Simulation summary

r²SCAN predicts that trigonal Rb₂PrGdO₄ (P3̄m1) has a M_tot (excl. Pr 4f) of 0.00 μB per formula unit.
r²SCAN+rVV10 predicts that monoclinic Na₃CePr₂S₆ (C2/m) has a M_tot (excl. Pr 4f) of 1 μB per formula unit and a magnetic polarization J without the 4f moments of praseodymium of 0.040 T.
r²SCAN predicts that tetragonal PrGdZn₂As₂O₂ (P4mm) has a M_tot (excl. Pr 4f) of 0.00 μB per formula unit.
r²SCAN+rVV10 predicts that rhombohedral K₄CePr₃S₈ (R3̄m) has a M_tot (excl. Pr 4f) of 1 μB per formula unit and a magnetic polarization J without the 4f moments of praseodymium of 0.026 T.